Computed values

CaMg2V2O8 (R3m) by hybrid DFT (HSE06) (remark: doubtful: the cell and its end members may not have kept one structure) => ΔE_mix vs. R-3m Ca3V2O8 and R-3m Mg3V2O8 62.16 meV per atom